First-principles data

Q: What does r²SCAN+rVV10 give for the reaction Al* + F* + SiBr4(g) → AlBr* + SiFBr3(g) at a top Al atom (originally bonded to 3 F and 3 O) on fluorinated α-Al2O3(0001), with 10.2 F per nm² (in a rebuilt form of the surface, 1.37 nm² cell) (remark: not checked against measurements; the starting site has a lower form; the surface has many rebuilt forms, and lower ones may exist)?
A: The reaction energy for uptake of the ligand is -0.27 eV.

Task: estimate the ωB97M-V//r²SCAN+rVV10 result for the reaction Ga(dmae)* + F* + Hdmae(g) → Ga(dmae)2* + HF(g) (dmae = 2-dimethylaminoethoxide) at a top Ga atom (originally bonded to 3 F and 2 O) on fluorinated β-Ga<sub>2</sub>O<sub>3</sub> (010) surface with an F coverage of 11.6 nm⁻² (1.37 nm² surface cell) (remark: not checked against measurements; a state may be metastable; the surface is metastable, as it has a lower form).
Answer: reaction energy for uptake of the ligand -0.73 eV